Calculated properties

With DFT-PBEsol, we obtain for a neutral vacant Cu site in CuIn2LiSe4 (space group I-4) (32-atom supercell, elemental reference states) a defect formation energy of 0.9 eV.

With DFT-PBE, we obtain for an Al dopant on a Si site (site 2 of 2) in ordered Ge1.5Si1.5N4 (space group C2) (sublattice concentration 1/6) a lattice constant a of 9.471 Å, a lattice constant b of 6.755 Å, a lattice constant c of 6.636 Å, a mean distance from the doped site to its 4 nearest neighbours of 1.891 Å and a change in volume per atom of 1.567 %.

With DFT-r2SCAN, we obtain for IrNbTa2 (space group Fm-3m) a density of states within about 0.4 eV of the Fermi level of 0.438 states/eV per atom.

Calculations on the (100) ordered CdS0.6Se0.4 surface (space group I-4m2) (4.2-Å-thick slab) with DFT-PBEsol yield a surface energy of 0.3 J/m².

With HSE06@PBE, we obtain for a N dopant on an O site (6-fold site) in H2Mg2O3 (space group P-3m1) (sublattice concentration 1/12) a computed widest gap near the Fermi level of 2.271 eV, a computed gap between filled and empty levels of 2.236 eV, a net spin moment of the cell of 1 μB and a largest spin moment on one atom of 0.275 μB.

Calculations on the (100) monoclinic AlNbO4 surface (5.8-Å-thick slab) with DFT-PBE yield an electron affinity of 4.0 eV.

Calculations on the (11-20) surface of Au2In3Sn (space group R3m) (4.6 Å film) with DFT-PBE yield a work function of 4.1 eV.

Calculations on IrPd3 (space group Pm-3m) with DFT-PBE yield a density of states within about 0.4 eV of the Fermi level of 1.510 states/eV per atom, a shear modulus (Hill average) of 84.40 GPa, a Young's modulus (Hill average) of 223.4 GPa, a highest zone-centre vibration of the computed cell of 217.2 cm⁻¹, an energy of mixing from Pd and Ir in the Fm-3m structure of 136.7 meV/atom and a Poisson's ratio (Hill average) of 0.324.

Calculations on the (0001) 4H-Ag surface (space group P6_3/mmc) (11.8-Å-thick slab) with MS2 yield a density of states within about 0.2 eV of the Fermi level of 0.288 states/eV per atom.

With DFT-PBE, we obtain for ordered Ta1.5Nb1.5CN2 (space group Pm) an energy of formation of -0.9 eV per atom.

Calculations on W substituting for Mo in MoP (space group P3m1) (under +1.2% of biaxial strain in the (0001) plane, 1 in 18) with DFT-PBEsol yield a density of states within about 0.4 eV of the Fermi level of 0.405 states/eV per atom.

Calculations on a neutral vacant O site (next to 6 Mg) in ordered Mg0.5Zn0.5O (space group R-3m) (32-site supercell) with DFT (LDA) yield a computed widest gap near the Fermi level of 0.828 eV and a computed gap between filled and empty levels of 0.093 eV. In the lab, Mg0.5Zn0.5O (alloy) shows a band gap of 4.5 eV (film).

Calculations on the (11-20) ordered PbSe0.5Te0.5 surface (space group R-3m) (4.4-Å-thick slab) with DFT-PBE yield an ionization potential of 4.7 eV.

With DFT-PBEsol, we obtain for the (010) surface of IrPtSi2 (space group P21/m) (3.5 Å film) a work function of 4.7 eV.

With mBJ, we obtain for AlNb2O8Sc (space group C222) (remark: doubtful) a hole mass (harmonic mean over directions) of 3.468 m_e.

With PET-OMat-S (machine-learned potential), we obtain for AlGa3Sr (space group I-4m2) a shear modulus (Hill average) of 17.40 GPa, a Young's modulus (Hill average) of 46.79 GPa, a highest zone-centre vibration of the computed cell of 245.7 cm⁻¹, an energy of mixing from SrAl4 and SrGa4 in the I4/mmm structure of -13.10 meV/atom, a Poisson's ratio (Hill average) of 0.345 and a longitudinal speed of sound in a polycrystal of 3.852 km/s.